Formula & Space group & System & Functional & Remark & Result \\
\hline
amorphous oxide of In and Zn in the atomic ratio 1:3 & - & Zn atom (neighbours O at 1.94, 1.96 and 2.10 Å; H at 1.57 Å; nearest metal Zn at 2.82 Å; 1.57 Å from the defect) at an O vacancy with one H 4.1 Å away (charge -1; as H on metal; the missing O was bonded to 1 In and 3 Zn; the metals nearest to the vacant site are In at 1.4 Å, Zn at 1.8 Å, Zn at 2.1 Å, Zn at 2.7 Å and Zn at 3.3 Å) & LAK ΔSCF on r²SCAN geometries & not checked against measurements; a learned potential made the glass; it may ionize in a larger cell; metals trap two of the electrons, and in HSE06 such forms are almost never as stable as charge +1; without the cell's charged background, about 0.2 eV higher per unit of positive charge & XPS chemical shift ΔE_b of the Zn 2p level relative to its mean in the defect-free film -0.12 eV \\
wurtzite aluminium nitride & P63mc, hexagonal & oxygen replacing nitrogen neighboring zirconium replacing aluminum, charge -1, spin 1/2, about Cs symmetry, nucleus: Al with 3 N at 1.93 to 1.96 Å, 2.7 Å from the atom with the most spin & r²SCAN on HSE06 geometries & the isotropic part lacks core polarization & ²⁷Al isotropic hyperfine coupling constant -107 MHz; ²⁷Al anisotropic hyperfine constant b (A∥ = a + 2b) -6.53 MHz \\
the reaction Rh(CH2CHCH2)3(g) + 3/2 CH3OH(g) → Rh(s) + 3 CH3CHCH2(g) + 3/2 HCHO(g) & - & - & r²SCAN+rVV10//rev-vdW-DF2 & this method missed its lab check, putting depositions too far uphill & reaction energy from total electronic energies 0.01 eV; reaction Gibbs energy at 200 °C with all gaseous species at partial pressures of 1 bar -1.92 eV; reaction Gibbs energy at 300 °C with all gaseous species at partial pressures of 1 bar -2.28 eV; reaction Gibbs energy at 400 °C with all gaseous species at partial pressures of 1 bar -2.64 eV \\
amorphous In-Ga-Zn oxide (In:Ga:Zn = 2:3:1) & - & O atom (bonded to 2 Ga and 2 Zn; to 1 Ga and 2 Zn without the defect; 1.78 Å from the defect) at an O vacancy (charge +2; the missing O was bonded to 1 In, 2 Ga and 1 Zn; nearest metals In at 2.0 Å, Ga at 2.0 Å, Zn at 2.2 Å, Ga at 2.4 Å and Ga at 3.4 Å) & HSE06 on r²SCAN geometries & such values missed their lab check; a learned potential made the glass; includes a lasting rearrangement of the glass & electric quadrupole coupling constant C_Q of the O-17 nucleus -3.17 MHz \\
gas-phase reaction MoOCl4 + Si(CH3)(OSiH3)3 → Mo(OSi(OSiH3)3)(CH3)Cl4 & - & second reactant: a molecular model of a methyl; surface modeled: a low-k organosilicate & ωB97X-D3(BJ) & the new group bends back onto the metal, which a surface may not allow & entropy change of the reaction at 298 K and 1 bar -196.1 J/(mol K); ΔZPE of reaction 6.9 kJ mol⁻¹ \\
intermediate in the gas-phase ligand metathesis ReF6 + BH3 → ReHF5 + BH2F & - & doublet intermediate bearing both the old and the new bond & r²SCAN-D4//ωB97X-D3(BJ) & not checked against measurements; strong spin-orbit coupling is left out & ΔH(298 K) relative to separated reactants -58.8 kJ mol⁻¹ \\
gas-phase ion-pair formation e⁻ + SbCl3(NHMe2) → SbCl2(NHMe2)⁺ + Cl⁻ + e⁻ & - & - & B2GP-PLYP-D3(BJ)//ωB97X-D3(BJ) & not checked against measurements & thermochemical threshold at 0 K 5.99 eV \\
3C-SiC & F-43m & Ag on Si's site, net spin 2 μB at charge +1 and 3 μB at charge 0 & hybrid DFT (HSE06) & - & transition level ε(+/0) measured from the VBM 0.39 eV; transition level ε(+/0) measured down from the CBM 1.84 eV \\
wurtzite gallium mononitride & - & iron replacing gallium neighboring sulfur replacing nitrogen, charge 0, Cs symmetry, local vibrational mode: the highest of 3, mainly a stretch of Ga-S, in a phonon gap & DFT (r2SCAN) & its lab check passed, but had no case like this & harmonic frequency shift Δω for ³⁴S relative to ³²S at the defect's sulfur site -9.3 cm⁻¹ \\
Rh at the Σ7 [-111] symmetric tilt boundary with a (321) boundary plane in bcc Mo & - & Mo-site substitution at the site of greatest compression, GB area per solute 0.93 nm² & DFT (r2SCAN) & this method missed its lab check & E_seg relative to a substitutional site in bulk Mo (negative if bound) -1.22 eV \\
one Re atom on free-standing monolayer 1H-MoSe2 with one Se vacancy in the upper face & - & - & RPBE on r²SCAN+rVV10 geometries & the same calculation in r2SCAN+rVV10 missed its lab check & adsorption energy at the most stable site, relative to the isolated atom (positive = bound) 3.81 eV; most favourable site energy, adatom on the perfect sheet taken as zero -3.24 eV \\
VN (vanadium(III) nitride) & P-6m2, hexagonal & indium replacing vanadium, chemical-potential range limited by precipitation of the pure elements or by vacancies forming spontaneously, without other compounds as competing phases & PBEsol on r²SCAN geometries & not checked against measurements; a structure wasn't relaxed in its final electronic state & defect formation energy of dissolved In, V-rich chemical potentials, bulk In reference 6.87 eV; defect formation energy of dissolved In, N-rich chemical potentials, bulk In reference 4.11 eV \\
the reaction MoO2Br2* + H* → MoO2Br* + HBr* on Si-terminated tetragonal MoSi2(112) precovered with 7.3 H per nm² & - & 1.24 nm² cell & rev-vdW-DF2 & this method missed its lab check on clean surfaces' barriers; the surface itself rearranges; the layer rearranges into a higher form than its reference, and a lower one may exist & energy barrier measured from the isolated adsorbed reactants 1.40 eV \\
Mn substituting for Al at the coincidence interface of Al3Sc(111) with two sheets of graphene & - & one solute atom per 0.87 nm², matched at 3:16 surface cells, rotated by 30°, graphene strained by 1.8% and 1.8% & RPBE+D4 & the same calculation in r2SCAN missed its lab check; an idealized interface, with no sites tried inside the graphene & Rice-Wang change in cleavage work per impurity atom (negative when embrittling), impurity left on the Al3Sc side of the cleaved interface 0.03 eV \\
zircon-type hafnium(IV) silicate & - & fluorine replacing oxygen neighboring yttrium replacing hafnium, charge 0, Cs symmetry, local vibrational mode: the only one, mainly a stretch of Si-F, in a phonon gap & DFT (r2SCAN) & its lab check passed, but had no case like this & ²⁸Si→³⁰Si isotope shift of the harmonic frequency for one Si atom 1.65 Å from the defect's F -8.5 cm⁻¹ \\
ZnInGaO4 & R3m & Ag on In's site, ordered model, neutral, 2 unpaired electrons, 1e20 defects/cm³, 300 K, relaxation-time approximation & HSE06 (partly with r²SCAN force constants) + T-matrix and Boltzmann transport & the same calculation in r2SCAN missed its lab check; leaves out scattering by the defect's spin or reorientation; the change in the bonds probably reaches beyond the atoms calculated; the real, disordered material conducts heat much less well & upper cutoff frequency for 50% of the cumulative phonon thermal conductivity 1.8 THz; phonon MFP at 50% thermal conductivity accumulation 160 nm \\
cubic scandium sesquioxide & - & aluminum replacing scandium neighboring zirconium replacing scandium, ground-state structure at each charge state q & hybrid DFT (HSE06) & not checked against measurements & minimum eigenvalue of the elastic dipole tensor P(q = +1), electron chemical potential at the VBM (positive for a defect that expands the host) -8.3 eV; P_2 (principal elastic dipole components ordered P_1 ≤ P_2 ≤ P_3, positive = expansive), q = +1, E_F = E_VBM -8.1 eV; largest principal value of the elastic dipole tensor in charge state +1 with the Fermi level at the VBM (positive for lattice expansion) -6.7 eV \\
diamond-cubic Ge (Fd-3m) with 3.12% of its atoms replaced by V (1.4×10²¹ cm⁻³) & - & periodically doped with neutral impurities, r2SCAN cell parameters from before doping, excluding SOC, CB edge read at the L point & HSE06 on r²SCAN geometries & not checked against measurements; unreliable, as the coarse k-mesh may polarize the carriers falsely & spin splitting at the top of the valence band (E_minority − E_majority) 0.353 eV; energy of the minority-spin conduction band edge relative to the majority-spin edge 0.044 eV \\
antipolar orthorhombic (Pbca) Hf0.5Zr0.5O2 with Ga on 12.5% of the cation sites and compensating vacancies on 3.12% of the O sites & - & clamped to the polar phase's (111) plane at 0% biaxial strain, in its own lowest orientation, one quasi-random Hf14Zr14Ga4O62 cell & DFT-PBEsol & not checked against measurements & shortest edge length of the pseudo-cubic unit cell 4.995 angstrom; b_pc (a_pc ≤ b_pc ≤ c_pc) 5.051 angstrom; max(a_pc, b_pc, c_pc) 5.223 angstrom \\
the reaction CH2C* + O* → CHC* + OH* on Ir(100) & - & - & harmonic transition-state theory on r²SCAN+rVV10//rev-vdW-DF2 & the same calculation in rev-vdW-DF2 missed its lab check on barriers; a stray imaginary mode, so a lower structure may lie near & log10(k_f/s⁻¹) at 200 °C, per site at unit coverages 4.4; log10(k_f/s⁻¹) at 300 °C, per site at unit coverages 6.0; log10(k_f/s⁻¹) at 400 °C, per site at unit coverages 7.1; log₁₀(k_−1/s⁻¹), reverse step, per site with θ = 1 for each reacting adsorbate, T = 300 °C 2.1 \\
reaction [TeO(OH)2(H2O)] + C6H8O7 ⇌ [Te(C6H6O7)(OH)2(H2O)] + H2O in aqueous solution & - & ligand, in any protonation state: citrate & r²SCAN-D4/SMD//B3LYP-D4 with no outer waters & not checked against measurements, and ωB97M-V/SMD's mean absolute error on binding constants is 9.3 log units & log10(K_eq) at T = 25 °C 5.5 \\
Zr(NMe2)4 adsorbed on fluorinated anatase TiO2(101), with 5.2 terminal F and 5.2 bridging F per nm² & - & adsorbed without dissociation, 0.86/nm² & RPBE-D3//r²SCAN+rVV10 & not checked against measurements; its spin isn't that in which it was relaxed; the gap nearly closes, so it's sensitive to the cell and method; at best metastable, as a reacted form is lower in r2SCAN+rVV10 & adsorbate binding energy E_b (more negative = stronger binding) -1.85 eV \\
an adlayer of Cp on Al-terminated NiAl(100) & - & 1.49 nm² cell & RPBE//rev-vdW-DF2 & not checked against measurements; a forced packing, past saturation & mean reaction energy per adsorbate for forming the adlayer from CH4(g) and H2(g), at 5.4 nm⁻² 7.06 eV \\
C (carbon) & Fd-3m, cubic & rhenium substitutional, charge +1, spin 1, about Td symmetry, nucleus: C with 3 C at 1.51 Å and 1 Re at 1.85 Å, 1.85 Å from the atom with the most spin, mean of 4 alike & r²SCAN on HSE06 geometries & in a test radical the isotropic part was over 25% off the all-electron value & A_iso(¹³C) -14.0 MHz; dipolar part of the ¹³C hyperfine interaction, (A∥ − A_iso)/2 -0.12 MHz \\
low quartz (silicon(IV) oxide) & - & nitrogen replacing oxygen neighboring zirconium replacing silicon, ground-state structure at each charge state q & DFT (r2SCAN) & the supercell may bias an open shell's anisotropy; depends on the cell's size; not checked against measurements & gradient of formation energy against tensile biaxial strain, (001) plane, charge +2, p-type limit (E_F at VBM) -79 meV/%; rate of change of the formation energy with uniaxial-stress tensile strain along [100], q = +2, Fermi energy at the valence band edge, lowest value over orientations -132 meV/%; maximum strain derivative of the defect formation energy over orientations, uniaxial tension along [100], charge state +2, Fermi level at the VBM 72 meV/% \\
Al2SbAs & P-4m2 & Ru on Al's site, an ordered alloy & DD-RSH-CAM & - & full width at half maximum of the emission band at room temperature for hole capture at charge -1 0.27 eV \\
aqueous reaction of water with the SiO2 model cluster Si(OSiH3)F2-OSiH3 that breaks the Si–O bond & - & neat H₂O, associative path, 6 added explicit H₂O & ωB97M-V/SMD//B3LYP-D4 & this method missed its lab check & electronic energy of the pre-reaction complex with respect to the separated reactants -32.7 kJ mol⁻¹; electronic energy of the first transition state (Si-O bond formation) relative to the separated reactants -26.0 kJ mol⁻¹; electronic energy change from the separated reactants to the first intermediate (adduct) -37.2 kJ mol⁻¹; electronic energy of TS2 (2 H transfers) relative to the separated reactants -36.1 kJ mol⁻¹; ΔE_elec of INT2 (adduct) vs. separated reactants -48.6 kJ mol⁻¹; ΔE_el(TS3, Si–O cleavage + H transfer) vs. separated reactants -22.2 kJ mol⁻¹ \\
exchange reaction ScBr3(g) + Ga(CH3)3(g) → Sc(CH3)Br2(g) + Ga(CH3)2Br(g) & - & - & collision-limit rate theory on ωB97M-V//ωB97X-D3(BJ) & not checked against measurements; no saddle was found, and the real rate may be far lower & upper limit to log10 of the reaction efficiency k/k_coll at 100 °C (high-pressure limit) -6.1; upper limit to log10 of the reaction efficiency k/k_coll at 200 °C (high-pressure limit) -4.5; upper limit to log10 of the reaction efficiency k/k_coll at 300 °C (high-pressure limit) -3.5; upper limit to log10 of the reaction efficiency k/k_coll at 400 °C (high-pressure limit) -2.7 \\
Al_Si in an amorphous HfO2/amorphous SiO2 stack between TiN(001) electrodes with 1.7 excess O per nm² & - & 2.9 Å from the electrode's outer plane at interface 2 (with the amorphous SiO2), at a site bonded to 4 O, 8.6×10¹³ per cm² & hybrid DFT (HSE06) & one site in one model & electrons donated by the defect to the electrode (Bader) -0.40; atoms-in-molecules (AIM) net charge on the aluminum atom 2.58 e \\
tantalum at the coincidence interface joining Ru(0001) to a graphene bilayer & - & solute on the most compressed Ru site, 0.82 nm² per solute atom, 13:16 surface-cell match, 13.9° rotation, graphene strain -1% and -1% & r²SCAN+rVV10 & not checked against measurements; an idealized interface, with no sites tried inside the graphene & E_seg relative to a substitutional site in bulk Ru (negative if bound) -0.27 eV \\
layered hexagonal GaN alloyed with Zn and Si (16.7% and 16.7% of the cation sublattice, respectively), flat layers imposed & - & ε_xx = ε_yy = +2% referred to the wurtzite phase's (0001) plane, one SQS realization, Ga32Zn8Si8N48 & DFT-PBEsol & not checked against measurements & energy difference from the wurtzite film, E − E_film(wurtzite) 448.7 meV per formula unit \\
borophosphosilicate glass with three B and two P to 14 Si (modelled as Si28B6P4O75) & - & reaction B-O + HBr → B-Br + H-O of one molecule with one B-O bond, lowest found in a search over such bonds & r²SCAN+rVV10 & barely checked against measurements; the glass is a bond-switching model; probably about 0.2 eV too low, to judge by coupled cluster on molecules; the attacked bond doesn't fully break & transition-state energy relative to the gas-phase molecule and pristine glass 0.64 eV \\